First-principles data

compound  space group  case  functional  remark  result
ordered Ge0.5Si0.5O2  R-3m  -  HSE06@PBE  -  calculated smallest direct gap 5.911 eV
Pb2SSe  P4/mmm  +3% uniaxial strain along [001]  TPSS  -  volume 28.8 Å³/atom
FeNiGe2  Pmc2_1  -1.5% (001) biaxial strain  DFT-PBE  -  volume 13.4 Å³/atom
W3ZrSe8  Pmm2  -1% uniaxial strain along [001]  PBE+D3(BJ)  -  longest distance from Se to its first shell of neighbours 2.669 Å; mean transverse strain 0.182 %
ordered Sn0.5Ge0.5O  Cmc2_1  -  DFT-PBE  doubtful: it includes the strain energy of another functional's geometry  formation energy -1.05 eV/atom
Co4NiSi10  C2/m  -  GFN1-xTB (tight binding)  -  volume 13.8 Å³/atom
Hg4TeSeS2  Cm  -  SevenNet-l3i5 (machine-learned potential)  -  bulk modulus 40 GPa
CSi3  P-4m2  [100], [001] shear strain component = +2.25%  DFT-PBE  -  density of states within about 0.2 eV of the Fermi level 0.138 states/eV per atom; energy relative to the unstrained cell 2.619 meV/atom; shear stress 2.447 GPa